DFT results

harmonic transition-state theory on rev-vdW-DF2 run on ZnF* + H* → Zn* + HF* on the Ru(0001) surface (remark: this method missed its lab check on barriers; the saddle is only one stage's, and another may be higher; DFT didn't follow the whole path) finished: log10 of the forward rate constant in s⁻¹ (200 °C, per site at unit coverages) = 2.5, log10 of the forward rate constant in s⁻¹ (300 °C, per site at unit coverages) = 4.3, log10 of the forward rate constant in s⁻¹ (400 °C, per site at unit coverages) = 5.6, log10 of the backward rate constant in s⁻¹ (300 °C, per site at unit coverages) = 12.2